MoGeSi (P4/nmm) was studied in r²SCAN, where its magnetization M equals 0.00 Bohr magnetons per atom.

a (321)-oriented BaZn surface (Pm-3m) was studied in r²SCAN, where its E_surf equals 0.44 J m-2.

Within r²SCAN, CaTi4N5 (I4/m) is found to have an atomic volume of 10.2 A^3/atom.

Within r²SCAN, MgBeSi₂P₄ (I-4) is found to have a volumetric mass density of 2.36 g/cm3, an E_compound − E_competing phases of 54 meV per atom and a cohesive energy per atom of 3.98 eV/atom.